Computed values

formula; system; theory; remark; result
InGaZnO4 (amorphous, 6.9 surface OH per nm²); "surface Ga atom (bonded to 4 O, and to N of the adsorbate; 0.9 Å below the adsorbate-free surface's top heavy atom) beside intact adsorbed SiH(NMe2)3, coverage 0.86 per nm²"; PBEsol ΔSCF on r2SCAN+rVV10 geometries; "its lab check passed, but had no case like this; one small patch, and a learned potential made the glass; the surface is metastable, as it has a lower form; its calibration, in a metal, may not carry over; at best metastable, as a reacted form is lower"; Ga 2p3/2 XPS binding energy referred to the vacuum level of the surface before adsorption and calibrated to a single measured peak 1121.69 eV
dehydrated amorphous SiO2 surface exposing strained silicon atoms and bearing 1.4 free OH groups per square nanometer; "Ga atom (in C2H6Ga; bonded to 2 C, and to O of the surface) of reacted GaMe3 (split into C2H6Ga (on O) and CH3 (on Si)), coverage 0.69 per nm²"; r2SCAN ΔSCF on r2SCAN+rVV10 geometries; "its lab check passed, but had no case like this; one small patch, and a learned potential made the glass; the surface is metastable, as it has a lower form; its calibration, in a metal, may not carry over; other products may be lower"; Ga 2p3/2 XPS binding energy referred to the vacuum level of the surface before adsorption and calibrated to a single measured peak 1123.66 eV
OH-terminated β-Ga2O3(010) with 5.8 terminal and 5.8 bridging hydroxyls per nm²; "surface Ga atom (bonded to 4 O; 1.6 Å below the surface's top heavy atom; one of 4 alike)"; HSE06 ΔSCF on r2SCAN+rVV10 geometries; "its lab check passed, but had no case like this; its calibration, in a metal, may not carry over"; Ga 2p3/2 binding energy (referenced to the vacuum level, calibrated to one measured line) 1122.65 eV
clean GaN(10-10) slab; "surface Ga atom (bonded to 3 N, and to O of the adsorbate; 0.1 Å above the adsorbate-free surface's top heavy atom) beside reacted EtOH (split into C2H5O (on Ga) and H (on N)), coverage 1.01 per nm²"; r2SCAN ΔSCF on r2SCAN+rVV10 geometries; "its lab check passed, but had no case like this; its calibration, in a metal, may not carry over; other products may be lower"; Ga 2p3/2 XPS binding energy referred to the vacuum level of the surface before adsorption and calibrated to a single measured peak 1121.74 eV